DFT results

monoclinic As3 B5 Sb2 (C2, #5)
functional: PBEsol
remark: without LO-TO splitting
highest phonon wavenumber at q = 0 (without LO–TO splitting): 671 cm-1

Rb4KI5 (I4/mmm), (001) surface, 18.1 Å film
functional: r2SCAN
ionization potential: 5.86 eV

trigonal ordered In0.75Al0.25N (P3m1, #156)
functional: PBEsol
theoretical HOMO-LUMO gap: 0.019 eV

Al3NAsSb (Cm), neutral N vacancy (site 1 of 2), 36-atom cell
functional: vdW-DF2
density of states within about 0.4 eV of the Fermi energy: 0.182 states/eV per atom

monoclinic Ge1 O3 Sn1 (P2_1/c, #14), 2D form, 2-layer
functional: HSEsol+SOC
ionization potential: 6.50 eV

Co3Si (Cmcm), (100) surface, 9.3 Å film
functional: HSE06
remark: doubtful: the cells may be in different spin or electronic states, so their differences needn't come from the stated change
magnetic moment per atom: 1.24 μB/atom

hexagonal Ba1 Bi1 K1 (P6_3/mmc, #194)
functional: r2SCAN+SOC
remark: doubtful: the gap is so narrow that the bands may be inverted
CBM effective mass: 0.10 m₀

monoclinic Co1 Pd1 (P2_1/m, #11)
functional: r2SCAN
magnetic moment per atom: 1.17 μB/atom
experiment: Co1 Pd1 (Fm-3m): saturation moment per atom 1.16 μB (extrapolated to 0 K and infinite field, magnetic induction)

rhombohedral Br6 K2 Sn1 Sr1 (R3, #146), neutral K self-interstitial, 30-atom supercell, elemental reference states
functional: r2SCAN
defect formation enthalpy ΔH_f: -0.29 eV

tetragonal Ni1 Y2 Zn7 (P-4m2, #115)
functional: HSE06
density of states within about 0.4 eV of the Fermi energy: 0.482 states/eV per atom

tetragonal Pd5 Sc1 Te1 (P4/mmm, #123), substitutional S impurity at the Te site, 1 out of 4
functional: PBEsol
substitutional energy: 0.27 eV

(100)-oriented tetragonal Ge2 Nb1 Ni1 surface (P4/nmm, #129), 11.0 Å thick layer
functional: PBEsol
magnetic moment per atom: 0.00 μB/atom

UCuBi2 (P4/nmm), (100) surface, 4.5 Å film
functional: HISS
remark: not the ground state
highest spin magnetic moment among all atomic sites: 2.682 μ_B

monoclinic Mn1 O4 Pd1 (C2/m, #12), 2D form, 1 monolayer
functional: rVV10
remark: not the ground state
cleavage energy: 0.43 J/m²

tetragonal Cu1 Sb2 U1 (P4/nmm, #129)
functional: r2SCAN
cell volume per atom: 23.1 Å³/atom

CrB-type yttrium monosilicide (Cmcm, #63)
functional: v2-sregTM
density of states within about 0.4 eV of the Fermi energy: 0.527 states/eV per atom

(11-20)-oriented rhombohedral Ag3 Mg4 Sn1 surface (R-3m, #166), 11.8 Å thick layer
functional: HSE06
theoretical band gap E_g: 0.00 eV

2H-YCuO2, substitutional Hg impurity at the Cu site, 1 out of 8
functional: HSE06
unit-cell edge length a: 3.524 Å
length of lattice vector c: 11.62 Å
⟨d⟩ from the doped site to its 2 NNs: 2.190 Å
atomic volume change ΔΩ/Ω_0: 1.917 %

(11-20)-oriented rhombohedral Al5 Co2 Ni1 Ru2 surface (R-3m, #166), 8.2 Å thick layer
functional: PBEsol
E_vac − E_F: 4.88 eV

hexagonal In4 Ni2 Sc3 (P-6, #174)
functional: r2SCAN+rVV10+SOC
density of states within about 0.4 eV of the Fermi energy: 0.379 states/eV per atom

Mn2Fe3PtNi2 (Pm), neutral Ni-on-Mn antisite (next to 6 Fe, 3 Mn, 1 Ni and 2 Pt), 32-atom cell, from the pure elements
functional: r2SCAN
defect formation enthalpy ΔH_f: -0.15 eV

(11-20)-oriented rhombohedral Cu1 Ni1 Sr2 surface (R3m, #160), 8.3 Å thick layer
functional: BEEF-vdW
E_vac − E_F: 2.92 eV

tetragonal Al4 In1 La2 Zn3 (P-4m2, #115), neutral In-on-Zn antisite defect (4-fold site), simulation box of 30 atoms
functional: r2SCAN
average outward movement of the atoms coordinating the defect site: 0.114 Å
maximum displacement of a host atom from its unrelaxed position: 0.120 Å

monoclinic ZnC4H2O4 (C2/c, #15), substitutional P impurity at the C site (next to 1 H), 6.25% P substitution
functional: HISS
remark: doubtful
theoretical largest eigenvalue gap in the neighborhood of the Fermi level: 2.963 eV

hexagonal Ru1 Sb2 Y6 (P-62m, #189), neutral Y vacancy (12-fold site), 27-atom supercell, elemental reference states
functional: r2SCAN+SOC
remark: doubtful: it includes the strain energy of another functional's geometry
defect formation enthalpy ΔH_f: 2.04 eV

LiCa2RuO6 (P21/c), neutral Li vacancy, 40-atom cell, from the pure elements
functional: PBEsol
defect formation enthalpy ΔH_f: 4.36 eV

FeCo5Pd (R3m)
functional: MACE-MPA-0 (machine-learned potential)
C44: 62.27 GPa
Poisson's ratio (Voigt–Reuss–Hill average): 0.314
longitudinal sound velocity v_l (polycrystalline): 5.479 km/s
polycrystalline shear wave velocity: 2.856 km/s
Debye temperature Θ_D from the average sound velocity: 416.6 K

tetragonal Ag2 La1 Pd4 (I4/mmm, #139)
functional: HSE06
density of states within about 0.4 eV of the Fermi energy: 0.295 states/eV per atom

tetragonal Pd14 Sc1 V1 (P4/mmm, #123), neutral Sc-on-Pd antisite defect (site 3 of 5), 32-atom supercell, elemental reference states
functional: r2SCAN
defect formation enthalpy ΔH_f: -3.12 eV

monoclinic As3 Hf1 Ni4 P1 Ti1 Zr1 (Pm, #6)
functional: HSE06
remark: doubtful: it includes the strain energy of another functional's geometry
formation enthalpy: -0.94 eV atom⁻¹

FeCo3Ni4 (R3m), (11-20) surface, 6.1 Å film
functional: r2SCAN
density of states within about 0.2 eV of the Fermi energy: 0.875 states/eV per atom
spin polarization around the Fermi energy: -66.87 %
highest spin magnetic moment among all atomic sites: 3.258 μ_B

Sr3AlO (Pm-3m)
functional: optB88-vdW
density of states within about 0.4 eV of the Fermi energy: 0.686 states/eV per atom